First-principles data

Li-In-Sn compound Li2InSn (space group Pmmn, orthorhombic) by DFT (r2SCAN) -> 450 nm reflectance 69 %, 550 nm reflectance 70 %, 633 nm reflectance 69 %, 650 nm reflectance 70 %
La-Pt compound La2Pt7 (space group R-3m, rhombohedral) by DFT (r2SCAN) -> 450 nm reflectance 56 %, 550 nm reflectance 60 %, 633 nm reflectance 62 %, 650 nm reflectance 62 %
Sc-Pd compound Sc3Pd (space group Pnma, orthorhombic) by DFT (r2SCAN) -> 450 nm reflectance 46 %, 550 nm reflectance 54 %, 633 nm reflectance 56 %, 650 nm reflectance 57 %
La2Ni3RhSb4 (space group P-4m2) by DFT (r2SCAN) -> 450 nm reflectance 42 %, 550 nm reflectance 48 %, 633 nm reflectance 49 %, 650 nm reflectance 50 %
Pd-Ni-Ga compound Pd2NiGa (space group Fm-3m, cubic) by DFT (r2SCAN) -> 450 nm reflectance 53 %, 550 nm reflectance 49 %, 633 nm reflectance 44 %, 650 nm reflectance 45 %
CuIr5S8 (space group F-43m) by DFT (r2SCAN) -> 450 nm reflectance 40 %, 550 nm reflectance 33 %, 633 nm reflectance 35 %, 650 nm reflectance 35 %
CaIn4Ga2 (space group P4/nbm) by DFT (r2SCAN) -> 450 nm reflectance 72 %, 550 nm reflectance 67 %, 633 nm reflectance 66 %, 650 nm reflectance 66 %
Sr-Rh-Zn-Ga compound Sr2Rh4ZnGa3 (space group P-4m2, tetragonal) by DFT (r2SCAN) -> 450 nm reflectance 54 %, 550 nm reflectance 58 %, 633 nm reflectance 59 %, 650 nm reflectance 59 %
Mg-Al-Sn compound Mg2AlSn (space group P2_1/m, monoclinic) by DFT (r2SCAN) -> 450 nm reflectance 72 %, 550 nm reflectance 67 %, 633 nm reflectance 62 %, 650 nm reflectance 60 %
Sr-Au-In-Ga compound Sr2Au4InGa3 (space group P-4m2, tetragonal) by DFT (r2SCAN) -> 450 nm reflectance 66 %, 550 nm reflectance 71 %, 633 nm reflectance 69 %, 650 nm reflectance 68 %
Pd5CuAs (space group P4/mmm) by DFT (r2SCAN) -> 450 nm reflectance 56 %, 550 nm reflectance 55 %, 633 nm reflectance 55 %, 650 nm reflectance 56 %
ZnBaAsO (space group P-3m1, trigonal) by DFT (r2SCAN) -> 450 nm reflectance 27 %, 550 nm reflectance 25 %, 633 nm reflectance 26 %, 650 nm reflectance 26 %
TiRuPtZn (space group F-43m) by DFT (r2SCAN) -> 450 nm reflectance 56 %, 550 nm reflectance 48 %, 633 nm reflectance 51 %, 650 nm reflectance 52 %
Ba2AuS3 (barium gold sulfide) (space group Immm, orthorhombic) by r2SCAN+rVV10 -> 450 nm reflectance 21 %, 550 nm reflectance 17 %, 633 nm reflectance 20 %, 650 nm reflectance 21 %
SrCa5Mg6 (space group Cmmm) by DFT (r2SCAN) -> 450 nm reflectance 59 %, 550 nm reflectance 58 %, 633 nm reflectance 57 %, 650 nm reflectance 58 %
Ti2Mo3Si3 (titanium molybdenum silicide) (space group Ibam, orthorhombic) by DFT (r2SCAN) -> 450 nm reflectance 50 %, 550 nm reflectance 54 %, 633 nm reflectance 58 %, 650 nm reflectance 59 %